| Formula | Symmetry | Case | Method | Result | measured |
|---|---|---|---|---|---|
| CoPt2Zn | I4/mmm, no. 139 | - | DFT (PBE) | density 15.17 g/cm³; energy above competing phases 56 meV/atom; cohesive energy 4.57 eV/atom; states at Fermi level 0.95 per eV per atom | - |
| LiNiRhCl6 | R3, no. 146 | - | DFT (r2SCAN) | density 3.30 g/cm³; energy above competing phases -8 meV/atom; cohesive energy 3.38 eV/atom | - |
| BaLaNiRuO6 | Cm, no. 8 | - | r2SCAN+U | density 7.01 g/cm³ | - |
| arsenious oxide | Pc, no. 7 | - | r2SCAN+D4 | density 4.56 g/cm³ | As2O3 (cubic, Fd-3m): density = 3.87 g/cm³ |
| ThPdAsN | P4/nmm, no. 129 | - | DFT (r2SCAN) | density 9.65 g/cm³; cohesive energy 5.74 eV/atom; states at Fermi level 0.386 per eV per atom | - |
| Li4EuTe3 | R-3m, no. 166 | - | DFT (PBE) | density 4.46 g/cm³; energy above competing phases 5 meV/atom; cohesive energy 3.16 eV/atom | - |
| Fe2O3 | Cmc21 | - | PBE+U | density 3.22 g/cm³ | Fe2O3 (hematite, R-3c): density = 5.26 g/cm³ (from specific gravity) |
| KFe2N2 | I4/mmm, no. 139 | - | DFT (PBE) | density 4.52 g/cm³; energy above competing phases -58 meV/atom; cohesive energy 4.41 eV/atom; states at Fermi level 0.50 per eV per atom | - |
| Cs2H17 | P3, no. 143 | no spin | DFT (r2SCAN) | density 1.65 g/cm³; cohesive energy 2.19 eV/atom | - |
| Zr2TiI6 | R-3m, no. 166 | - | r2SCAN+rVV10 | density 5.85 g/cm³; energy above competing phases 31 meV/atom; cohesive energy 3.82 eV/atom | - |
| LiCrSe2 | P-3m1 | - | r2SCAN+rVV10 | density 4.95 g/cm³; energy above competing phases -65 meV/atom; cohesive energy 3.81 eV/atom | - |
| Tl4AgInTe4 | I222, no. 23 | - | DFT (PBEsol) | density 7.67 g/cm³ | - |
| K2GdCuMo2O10 | P-1 | - | DFT (r2SCAN) | density 4.42 g/cm³; energy above competing phases 35 meV/atom; cohesive energy 5.32 eV/atom | - |
| W2CoBeSi2 | Ama2, no. 40 | - | DFT (r2SCAN) | density 11.63 g/cm³; energy above competing phases -16 meV/atom; cohesive energy 5.98 eV/atom; states at Fermi level 0.38 per eV per atom | - |
| ordered YMg0.5Cd0.5 | Fm-3m, no. 225 | no spin | DFT (r2SCAN) | density 4.88 g/cm³; cohesive energy 3.00 eV/atom; states at Fermi level 1.05 per eV per atom | - |
| FeBeB | P4/nmm, no. 129 | - | DFT (r2SCAN) | density 5.44 g/cm³; energy above competing phases 90 meV/atom; cohesive energy 5.05 eV/atom; states at Fermi level 0.39 per eV per atom | - |
| Cs2IrO3 | Immm, no. 71 | - | r2SCAN+rVV10 | density 6.61 g/cm³; energy above competing phases 45 meV/atom; cohesive energy 4.25 eV/atom; states at Fermi level 0.19 per eV per atom | - |
| Er2AuCl7 | C2 | - | vdW-DF3-opt2 | density 4.56 g/cm³; energy above competing phases 83 meV/atom | - |
| cubic spinel cadmium dichromium tetraoxide | - | - | r2SCAN+U | density 5.81 g/cm³; energy above competing phases -42 meV/atom | density = 5790 kg/m³ |
| zinc-blende copper monobromide | - | - | r2SCAN+rVV10 | density 5.38 g/cm³; energy above competing phases 52 meV/atom; cohesive energy 3.11 eV/atom | density = 5.26 g/cm³ (sphalerite, shock-synthesized, metastable contracted cell), cohesive energy = 2.9 eV per atom |
| Re5Os3Pd4 | R3m, no. 160 | no spin | DFT (r2SCAN) | density 18.31 g/cm³; cohesive energy 6.58 eV/atom; states at Fermi level 0.80 per eV per atom | - |
| HSF | P-4, no. 81 | - | r2SCAN+D4 | density 2.18 g/cm³ | - |
| LiLaTa2O7 | I-4m2, no. 119 | - | DFT (r2SCAN) | density 6.93 g/cm³; energy above competing phases 75 meV/atom; cohesive energy 6.94 eV/atom | - |
| K3Bi5O12 | Pm, no. 6 | - | DFT (r2SCAN) | density 7.34 g/cm³; energy above competing phases 24 meV/atom; cohesive energy 3.67 eV/atom; states at Fermi level 0.09 per eV per atom | - |